Computed values

According to one-shot HSE06 on r2SCAN+rVV10 orbitals and geometries, a free-standing (111) film of 5 cation layers cut from monoclinic (P21/c) HfO2 (at +3% biaxial strain, bare) (remark: this method missed its lab check; the k-mesh can miss a band edge) has a depth of the bulk valence band maximum below the average of the two surface vacuum levels of 7.88 eV. At the one-shot HSE06 on r2SCAN+rVV10 orbitals and geometries level, an isolated slab with 6 metal-atom layers built from bulk ferroelectric Pca21 Hf0.5Zr0.5O2 in the (100) orientation (polarization along c, alternating Hf/Zr cation planes, 26 Å² surface cell with 1 O added per face in a peroxo configuration) (remark: this method missed its lab check; the k-mesh can miss a band edge) shows an IP (bulk VBM, P⁺ surface) of 8.39 eV and an ionisation potential from the bulk valence band maximum at the negatively polarised face of 8.58 eV. At the r2SCAN+rVV10 level, an isolated slab with 8 metal-atom layers built from bulk ferroelectric Pca21 ZrO2 in the (101) orientation (polar axis [001], H2O-covered surfaces (2 H2O/37 Å² each)) (remark: not checked against measurements; it may have no barrier to the lower form; sensitive to the arrangement of H; only metastable; the k-mesh can miss a band edge) shows an ionisation energy EI on the P+ side of 4.06 eV, an ionisation potential at the negatively polarised face of 6.01 eV, a χ (P⁺ surface) of 1.08 eV, an E_vac − E_CBM at the negative polar face of 3.03 eV and a calculated Eg (counting any surface states) of 2.98 eV.